DFT results

Within DFT-r2SCAN, the bcc Mo Σ11 (332)[1-10] symmetric tilt grain boundary containing Ge (preferred segregation site, areal solute density 1/0.93 nm⁻²) is found to have a shortest Ge-Mo distance from the solute of 2.53 Å, a Bader charge of solute Ge of -0.71 e and a Voronoi volume of the Ge solute of 15.7 Å^3.